First-principles data

(111)-oriented ordered CaSn0.75Ge0.25 surface in Pmm2 by r²SCAN => E_surf 0.59 J m-2
(001)-oriented Zr3Te surface in Amm2 by GGA-PBEsol => E_surf 0.75 J m-2
(210)-oriented Ti3P surface in Pnma by GGA-PBEsol => E_surf 2.48 J m-2
(201)-oriented HoCoNi2Be2 surface in Cmmm by r²SCAN => E_surf 2.11 J m-2